Crystal	System	Functional	Remark	Result
Os + Pt system (two neutral atoms in free space)	Os → Pt (at rest), vs. E_lab, classical scattering on the repulsive part of V(r), lowest state found	scalar-relativistic r²SCAN	not checked against measurements	Sn at 198 eV 524 eV Å²; Sn at 593 eV 1080 eV Å²; Sn at 1975 eV 2200 eV Å²; Sn at 5925 eV 3900 eV Å²
H + Na system (two neutral atoms in free space)	Na → H (at rest), vs. E_lab, classical scattering on the repulsive part of V(r), lowest state found	scalar-relativistic r²SCAN	not checked against measurements	Sn at 2381 eV 89.4 eV Å²; Sn at 7142 eV 106 eV Å²; Sn at 23807 eV 101 eV Å²